DFT results

[PBEsol] InGa2Al3P6 (space group P31m): E_f = -0.45 eV per atom